r2SCAN on HSE06 geometries run on β-Si3N4 (P63/m), C on N's site next to interstitial O, charge +2, spin 1/2, on the N site with 3 Si at a mean 1.73 Å, about C1 symmetry, nucleus: Si with 3 N at 1.67 to 1.70 Å and 1 O at 1.78 Å, 2.62 Å from the atom with the most spin (remark: the isotropic part lacks core polarization) finished: ²⁹Si Fermi contact term = -33.9 MHz, silicon-29 dipolar hyperfine coupling constant (A∥ − A_iso)/2 = -2.76 MHz
r2SCAN on HSE06 geometries run on diamond cubic Si, zinc-zinc pair (Zn_Si–Zn_Si), charge -1, spin 1/2, about C2h symmetry, nucleus: Si with 4 Si at 2.33 to 2.36 Å, 2.33 Å from the atom with the most spin, mean of 4 alike (remark: probably depends on the cell's size; the isotropic part lacks core polarization) finished: ²⁹Si Fermi contact term = 2.06 MHz, silicon-29 dipolar hyperfine coupling constant (A∥ − A_iso)/2 = -0.80 MHz
PBEsol on HSE06 geometries run on Si2N2O (Cmc21), N on O's site next to interstitial H, charge +1, spin 1/2, about Cs symmetry, nucleus: Si with 1 O at 1.62 Å and 3 N at 1.71 to 1.74 Å, 3.64 Å from the atom with the most spin, mean of 2 alike (remark: the isotropic part lacks core polarization) finished: ²⁹Si Fermi contact term = 5.11 MHz, silicon-29 dipolar hyperfine coupling constant (A∥ − A_iso)/2 = -0.10 MHz
r2SCAN on HSE06 geometries run on low quartz (SiO2), aluminum-vacancy pair (Al_Si–V_O), charge 0, spin 1/2, about C1 symmetry, nucleus: Si with 3 O at 1.60 to 1.61 Å, with the most spin (remark: this charge is never the stable one; the isotropic part lacks core polarization) finished: ²⁹Si Fermi contact term = -726 MHz, silicon-29 dipolar hyperfine coupling constant (A∥ − A_iso)/2 = -44.5 MHz
PBEsol on HSE06 geometries run on 4H-SiC, silicon-site manganese (Mn_Si), 4H polytype, charge 0, spin 3/2, on the hexagonal site of Si, about C3v symmetry, nucleus: Si with 4 C at 1.87 to 1.89 Å, 3.12 Å from the atom with the most spin, mean of 3 alike (remark: may be spin-contaminated; the isotropic part lacks core polarization) finished: ²⁹Si Fermi contact term = -15.4 MHz, silicon-29 dipolar hyperfine coupling constant (A∥ − A_iso)/2 = -1.07 MHz
r2SCAN on HSE06 geometries run on tetragonal Hf1 O4 Si1 (I41/amd, #141), oxygen-site fluorine (F_O), charge 0, spin 1/2, about Cs symmetry, nucleus: Si with 3 O at 1.61 to 1.62 Å and 1 Si at 2.66 Å, with the most spin (remark: this charge is never the stable one; the isotropic part lacks core polarization) finished: ²⁹Si Fermi contact term = -808 MHz, silicon-29 dipolar hyperfine coupling constant (A∥ − A_iso)/2 = -48.6 MHz
r2SCAN on HSE06 geometries run on monoclinic Ga1 In1 O4 Zn1 (P2/m, #10), silicon-vacancy pair (Si_Ga–V_Ga), Ga and Zn ordered in rows, charge -1, spin 1/2, about C1 symmetry, nucleus: Si with 4 O at 1.60 to 1.68 Å, part of the defect, 5.35 Å from the atom with the most spin (remark: this charge is never the stable one; the isotropic part lacks core polarization) finished: ²⁹Si Fermi contact term = 0.09 MHz, silicon-29 dipolar hyperfine coupling constant (A∥ − A_iso)/2 = -0.08 MHz